{"formula": "antipolar Hf0.5Zr0.5O2, orthorhombic, SG 61 (Pbca)", "case": "coherent with the (011) plane of the polar phase at 0% biaxial strain, in its own most stable orientation, one SQS supercell (Hf16Zr16O64)", "xc": "LDA", "remark": "not checked against measurements", "energy relative to the polar Pca21 film [meV per formula unit]": -15.6}
{"formula": "t-phase Hf0.5Zr0.5O2 (P42/nmc) with 6.25% Ca (cation-site basis) and 3.12% compensating O vacancies (O-site basis)", "case": "coherent with the (001) plane of the polar phase at -2% biaxial strain, in its own most stable orientation, one SQS supercell (Hf15Zr15Ca2O62)", "xc": "r2SCAN+rVV10", "remark": "this method missed its lab check; the tetragonal cell is distorted, and is tetragonal only on average", "energy relative to the polar Pca21 film [meV per formula unit]": -22.3}
{"formula": "polar orthorhombic (Pca21) Hf0.5Zr0.5O2 with Lu on 6.25% of the cation sites and compensating vacancies on 1.56% of the O sites", "case": "clamped to the polar phase's (111) plane at 0% biaxial strain, in its own lowest orientation, one quasi-random Hf15Zr15Lu2O63 cell", "xc": "r2SCAN+rVV10", "remark": "not checked against measurements", "energy relative to the polar Pca21 film [meV per formula unit]": 0.0}
{"formula": "monoclinic (P21/c) Hf0.5Zr0.5O2 with Ba on 3.12% of the cation sites and compensating vacancies on 1.56% of the O sites", "case": "clamped to the polar phase's (001) plane at -1% biaxial strain, in its own lowest orientation, one quasi-random Zr16Hf15BaO63 cell", "xc": "r2SCAN+rVV10", "remark": "not checked against measurements", "energy relative to the polar Pca21 film [meV per formula unit]": -16.6}
{"formula": "polar orthorhombic ZrO2 with Ce substituting for 12.5% of the cations", "case": "coherent with the (111) plane of the polar phase at 0% biaxial strain, in its own most stable orientation, one SQS supercell (Zr28Ce4O64)", "xc": "LDA", "remark": "not checked against measurements", "energy relative to the polar Pca21 film [meV per formula unit]": 0.0}
{"formula": "tetragonal (P42/nmc) HfO2 with N on 3.12% of the anion sites and compensating vacancies on 1.56% of the O sites", "case": "clamped to the polar phase's (111) plane at -2% biaxial strain, in its own lowest orientation, Hf32O61N2 cell", "xc": "PBEsol", "remark": "the same calculation in r2SCAN+rVV10 missed its lab check; the tetragonal cell is distorted, and is tetragonal only on average", "energy relative to the polar Pca21 film [meV per formula unit]": 24.6}
{"formula": "HfO2 with the monoclinic P21/c structure, Sc acceptors on 6.25% of the cation sublattice, O-site vacancies (1.56%) providing charge compensation", "case": "coherent with the (001) plane of the polar phase at +3% biaxial strain, in its own most stable orientation, one SQS supercell (Hf30Sc2O63)", "xc": "HSE06 on r2SCAN+rVV10 geometries", "remark": "not checked against measurements", "energy relative to the polar Pca21 film [meV per formula unit]": -126.3}
{"formula": "tin-doped HfO2, orthorhombic, space group Pbcn (No. 60), 6.25% cation-site doping", "case": "coherent with the (001) plane of the polar phase at 0% biaxial strain, in its own most stable orientation, one SQS supercell (Hf30Sn2O64)", "xc": "r2SCAN", "remark": "not checked against measurements", "energy relative to the polar Pca21 film [meV per formula unit]": 19.5}